{"compound": "Si(100)-(2×1), with one H on each dimer atom", "system": "etch step (*O)2(*SiH)SiH + HCl(g) → (*O)(*SiH)SiHCl + *OH (HCl breaking the Si-O back bond; O inserted in two of its back bonds), 1.18 nm² cell", "method": "HSE06-D3(BJ)//r²SCAN+rVV10 with a CCSD(T) cluster correction", "remark": "r2SCAN+rVV10 missed its lab check on barriers", "activation barrier relative to the adsorbed reactants [eV]": 0.80, "transition-state energy relative to the separated reactants [eV]": 0.53, "reverse activation energy [eV]": 0.53, "overall reaction barrier, taken as the greatest climb from any state to one after it [eV]": 0.80}
{"compound": "α-cristobalite SiO₂(101) with single silanols (one OH per surface Si) at 4.9 per nm²", "system": "reaction O-AlMe2* + O3 → O-AlMe(CH2-OOOH)* (oxidant's insertion; following O-H* + AlMe3 → O-AlMe2* + CH4; the grafted Al is bonded to one O and one OH of the surface), in-plane supercell area 1.63 nm²", "method": "RPBE//r²SCAN+rVV10", "remark": "not checked against measurements; a lower path may exist; one determinant describes ozone poorly", "activation barrier relative to the adsorbed state [eV]": 0.91, "transition-state energy relative to the separated reactants [eV]": 0.87, "reverse activation energy [eV]": 1.81}
{"compound": "amorphous HfO2 with 6.7 OH per nm²", "system": "reaction O-H* + Ru(dmbd)(CO)3 → O-Ru(CO)3(dmbd·H)* (Ru(dmbd)(CO)3 = tricarbonyl(2,3-dimethylbutadiene)ruthenium), 1.19 nm² cell", "method": "rev-vdW-DF2//r²SCAN+rVV10", "remark": "r2SCAN+rVV10 missed its lab check on barriers; a lower path may exist; one patch of a glass that a learned potential made", "activation energy from the adsorbed state [eV]": 1.84, "transition-state energy relative to the separated reactants [eV]": 0.98}
{"compound": "α-phase Al₂O₃(0001) surface after hydroxylation, with an areal density of bridging OH of 15.3 nm⁻²", "system": "reaction O-H* + O-SiMe2(NMe2)* → (O)2SiMe2* + HNMe2 (later ligand exchange; following O-H* + SiMe2(NMe2)2 → O-SiMe2(NMe2)* + HNMe2; the grafted Si is bonded to one O of the surface), in-plane supercell area 1.37 nm²", "method": "r²SCAN+rVV10", "remark": "this method missed its lab check on barriers", "forward activation energy [eV]": 1.00, "reverse activation energy from the adsorbed products [eV]": 0.92}
{"compound": "H-terminated Si₀.₅Ge₀.₅(100)-(2×1) surface with one H per dimer atom", "system": "etch step (*Ge)(*GeH)(*Si)SiH + HF(g) + H2O(g) → (*Ge)(*GeH)(*Si)SiF + H2(g) + H2O(g) (HF replacing H, with H2O as the proton's relay), site with one Si atom initially bonded to one H (1.49 Å), one Si (2.36 Å) and two Ge (2.40, 2.45 Å), 1.22 nm² surface cell", "method": "rev-vdW-DF2//r²SCAN+rVV10", "remark": "r2SCAN+rVV10 missed its lab check on barriers; one random arrangement of the alloy", "activation barrier relative to the adsorbed state [eV]": 0.93, "transition-state energy relative to the separated reactants [eV]": 0.26, "reverse activation energy from the adsorbed products [eV]": 1.60, "effective barrier including desorption, defined as the largest rise from any state to a later state [eV]": 0.93}